Computed values

compound, symmetry, case, method, adsorption energy of F by BEEF-vdW [eV]
W2Pt2C, P63/mmc, "(0001) surface, slab: large", "BEEF-vdW, on RPBE's structures", 0.00
(0001)-oriented Zr12Au4C9Bi6 surface, "P-31m, trigonal", -, "BEEF-vdW, on RPBE's structures", 0.56